Hg$_{6}$SeTe$_{5}$ in P2, V$_\text{Te}^{×}$ center (site 1 of 3), 24-atom supercell, elemental reference states by PBEsol → energy of formation 1.00 eV
La$_{2}$CuSi in R3m, Si$_\text{i}^{×}$ center, 32-atom supercell by r²SCAN → electronic density of states near the Fermi level (within about 0.4 eV) 0.683 states/eV per atom
Zn$_{3}$SSe$_{2}$ in Cm, V$_\text{Se}^{×}$ center (site 4 of 4), 36-atom supercell, elemental reference states by PET-MAD-S 1.6 (machine-learned potential) → energy of formation 3.73 eV
Co$_{3}$Ga$_{4}$ in R-3m by r2SCAN+rVV10 → formation energy per atom -0.19 eV/atom
MgHgZn$_{2}$Te$_{4}$ in I-42m by PET-OMat-S+D3(BJ) (machine-learned potential) → modulus of rigidity (Hill average) 16.73 GPa, VRH-averaged elastic modulus E 44.42 GPa, second-order elastic constant C$_{11}$ 54.62 GPa, second-order elastic constant C$_{12}$ 36.00 GPa, second-order elastic constant C$_{13}$ 36.23 GPa, second-order elastic constant C$_{33}$ 59.78 GPa
Sr$_{2}$Pt$_{3}$AuGe$_{4}$ in P-4m2, In$_\text{Au}$ center, site fraction 1/4 by r²SCAN → a-axis lattice constant 4.455 Å, c 10.17 Å, ⟨d$_{NN}$⟩ (dopant site, 4-fold coordination) 2.705 Å, ΔV$_{atom}$/V$_{atom}$ 0.576 %
FeRh2In in Fm-3m by HSE06 → net spin moment 1.25 μB per atom
UPtGa$_{5}$ in P4/mmm, Al$_\text{Ga}$ center (12-fold site), 20% Al doping by HSE06 (remark: not the ground state) → electronic density of states near the Fermi level (within about 0.4 eV) 0.314 states/eV per atom, spin polarisation near the Fermi level -5.76 %, total spin magnetic moment of the cell 1.995 Bohr magnetons, maximum local spin moment 1.890 Bohr magnetons
Ti2WCu in P4/mmm, neutral W-on-Ti antisite, 32-atom cell, from the pure elements by PBEsol → energy of formation 0.49 eV
BaSrCuGe, (11-20) thin film, ca. 9 Å thick, in the ordered crystal's own setting, outermost Ba sites occupied by Ca by PBEsol → mean NN distance 2.717 Å, z$_{max}$ − z$_{min}$ of the atomic positions 6.432 Å, separation between a replacement atom and the closest atom in the rest of the thin film 2.947 Å
YZnNiGe$_{2}$ in I-4m2, La$_\text{Y}$ center, site fraction 1/5 by HSE06 → substitution energy -0.13 eV
MgAu2Bi in P4/mmm by HSE06 (remark: doubtful) → electronic density of states near the Fermi level (within about 0.4 eV) 0.300 states/eV per atom
ScInSnF6 in P3, sheet, 1 layer by LDA (remark: doubtful) → E$_{vac}$ − E$_{CBM}$ 4.04 eV
Ti$_{4}$Fe$_{5}$Al in P4/mmm by PBEsol → electronic density of states near the Fermi level (within about 0.4 eV) 0.639 states/eV per atom
Y$_{3}$GeTe$_{2}$(1 0 0) surface in Immm, d$_{slab}$ = 6.3 Å by HISS → computed VBM–CBM gap 0.00 eV
La$_{4}$IrZn$_{3}$ in Fmmm by PBEsol → V/N 24.2 A^3/atom